Simulation summary

1. SiC (P63mc, No. 186), wurtzite, (10-10)[-12-10] shear, all other stress components relaxed: r²SCAN min. Si-C distance at max. stress (neighbors defined at zero strain) 1.82 Å, length of the longest original Si–C bond at the stress maximum 1.99 Å